Computed values

crystal  space group  system  method  remark  specific surface energy [J/m^2]  measured
Ag2TeO3  P21/c  (011) slab  DFT (r2SCAN)  -  0.31  -
BiNiO3  P21/c  (010) surface  r2SCAN+rVV10  -  1.20  -
RbSbBrF3  P-1  (1-10) slab  r2SCAN+rVV10  -  0.23  -
Ga4GeSb2Se  I-42m  (110) slab  DFT (r2SCAN)  -  0.56  -
In5Zn3Ba2  Ibam  (211) slab  DFT (r2SCAN)  -  0.72  -
face-centered cubic Au  -  (211) slab  DFT (r2SCAN)  -  0.99  Au (Fm-3m): mean surface energy 1.41 J/m² (at melting point, in vacuum, zero creep)
Hf3Rb4S14  C2/c  (10-1) slab  r2SCAN+rVV10  -  0.26  -
VAl2O5  Cmcm  (110) slab  DFT (r2SCAN)  -  1.15  -
tetragonal TiMg2O4  -  (210) slab  DFT (r2SCAN)  -  1.51  -
In4PdCa  Cmcm  (100) slab  r2SCAN+rVV10  -  1.01  -
AlAg3Mg  P21/c  (101) slab  DFT (r2SCAN)  -  0.92  -
Rh2Bi5O12  C2/m  (11-2) slab  DFT (r2SCAN)  perhaps lowered by a distortion  0.48  -
Ag2TeS3  Cc  (111) surface  r2SCAN+rVV10  -  0.46  -
LiGeBO4  I-4  (100) slab  DFT (r2SCAN)  -  1.67  -
Ta3HfC2  P3m1  (01-14) slab  DFT (r2SCAN)  -  2.72  -
η2-AlCu  -  (20-1) slab  DFT (r2SCAN)  -  1.50  -
AlNi4Zr5  P4/m  (001) slab, no spin  DFT (r2SCAN)  -  2.09  -
SnCu5  C2/m  (11-1) slab  DFT (r2SCAN)  -  1.19  -
NaSbTe2  R-3m  (10-17) surface  r2SCAN+rVV10  -  0.38  -
AlGe  P63/mmc  (0001) slab  DFT (r2SCAN)  perhaps lowered by a distortion  0.20  -
ScSbO3  R3m  (10-11) slab  DFT (r2SCAN)  may be polar  1.42  -
Cr11Mo5  Pm  (100) slab, no spin  DFT (LDA)  -  3.66  -
SnLa4Te3  Cmmm  (201) slab  DFT (r2SCAN)  -  0.50  -
LiLa3MnO7  P21/m  (001) surface  DFT (r2SCAN)  -  0.98  -
CaCu5-type Cu5Y  P6/mmm  (30-31) slab  DFT (r2SCAN)  -  1.57  -
stannite ZnCu2SiTe4  I-42m  (103) slab  r2SCAN+rVV10  -  0.58  -
BiLuTe3  R3m  (0001) slab  r2SCAN+rVV10  may be polar  0.23  -
NbZr2C  C2/m  (101) slab  DFT (r2SCAN)  -  1.41  -
Ti6BN3  P21/m  (10-1) slab  DFT (r2SCAN)  -  2.30  -
spinel Ni2GeO4  -  (311) slab  r2SCAN+U  -  1.84  -
Cu2Y2Se  R-3m  (01-18) slab  r2SCAN+D4  -  1.14  -
Tl3NbSe4  I-43m  (411) surface  DFT (r2SCAN)  -  0.20  -